Sc4CoRu3C8 in I-42m, at 6 GPa by vdW-DF3-opt1 → electronic density of states near the Fermi level (within about 0.4 eV) 0.423 states/eV per atom
NbO in Pm-3m, no. 221, sheared by +4.5% between the [001] and [110] axes by AM05 → theoretical bandgap energy 0.00 eV [expt.: unstrained NbO (NaCl type, Pm-3m): band gap 0 eV (a metal, no gap)]
Cu4CdAl in C2/m, no. 12 by hybrid DFT (HSE06) → theoretical bandgap energy 0.00 eV
InLiO2 in P63/mmc by hybrid DFT (HSE06) → average volume per atom 13.4 Å3/atom
PbSiTeO6 in P-6c2 by DFT-PBEsol → static dielectric constant κ 15.3
Ba2Au6AlTl5 in Pm, no. 6 by AM05 → electronic density of states near the Fermi level (within about 0.4 eV) 0.383 states/eV per atom
Ni2SSe in P-4m2, no. 115, with the lattice vectors of Pt2SSe by HSE12s (remark: doubtful) → max. atomic spin moment ms 0.011 Bohr magnetons
Ta2WFe in P4/mmm, no. 123, ferromagnetic (001) sheets with alternating magnetization by r2SCAN-L → electronic density of states near the Fermi level (within about 0.4 eV) 0.686 states/eV per atom, max. atomic spin moment ms 1.098 Bohr magnetons